At the DFT-PBEsol level, the (110) facet of tetragonal Ti₂NiAu (P4mm, No. 99) (film thickness 4.5 Å) shows a density of states N(E) averaged over approximately EF ± 0.2 eV of 0.934 states/eV per atom.

At the hybrid DFT (HSE06) level, a Sb_S center (site 1 of 2) in rhombohedral KIrS₂ (R3m, No. 160) (substituted fraction x = 1/14) (remark: doubtful: it includes the strain energy of another functional's geometry) shows an energy of substitution of 2.62 eV.

According to hybrid DFT (HSE06), the (100) facet of tetragonal Cu₂InAlTe₄ (I4̄2m, No. 121) (film thickness 12.2 Å) has a calculated bandgap of 1.39 eV.

According to DFT (LDA), a Vac_N⁰ center in rhombohedral Zr₅C₃N₂ (R3̄m, No. 166) (periodic cell with 40 atoms) has a density of states N(E) averaged over approximately EF ± 0.4 eV of 0.231 states/eV per atom.

According to DFT (r2SCAN), monoclinic SnSeO₅ (C2/c, No. 15) has an average volume per atom of 14.4 Å³/atom.

At the HSE12 level, a two-dimensional structure of orthorhombic PdGeS₃ (Cmc2₁, No. 36) (3 layers thick) (remark: doubtful: the cell may not be fully relaxed) shows a calculated direct band gap of 2.529 eV.

According to DFT (r2SCAN), a Sr_La center in hexagonal CsRbLa₂O₄ (P6̄m2, No. 187) (substituted fraction x = 1/8) has a lattice parameter a of 3.750 Å, a c lattice constant of 13.42 Å, an average distance from the dopant site to its 6 nearest neighbors of 2.561 Å and a volume change per atom of -0.090 %.

At the MACE-MPA-0 (machine-learned potential) level, monoclinic SrCaCo₄Ga₂B₂ (C2, No. 5) shows a ΔHf of -0.16 eV per atom.